Within r2SCAN meta-GGA, a Zn atom (bonded to 3 O; to 4 O without the defect; 1.57 Å from the defect) at an O vacancy (charge 0; the missing O was bonded to 1 Ga and 2 Zn; nearest metals Zn at 1.4 Å, Zn at 1.6 Å, Ga at 1.6 Å, Zn at 3.5 Å and Ga at 3.6 Å) in amorphous InGaZnO4 of low density (5.24 g/cm³) (remark: not checked against measurements; a learned potential made the glass; with the core hole its sign may differ) is found to have an initial-state ΔBE(Zn 1s) vs. the Zn mean in the defect-free film of 0.68 eV and a change in the atom's initial-state Zn 1s binding energy on introducing the defect of 1.12 eV.